First-principles data

r2SCAN+rVV10 run on C10H10ClNO3 [P-1] finished: minimum H–O interatomic distance = 0.97 Å, minimum H–N interatomic distance = 1.05 Å, minimum C–H interatomic distance = 1.08 Å, minimum C–O interatomic distance = 1.22 Å, minimum C–N interatomic distance = 1.32 Å, smallest carbon–carbon separation d_min = 1.37 Å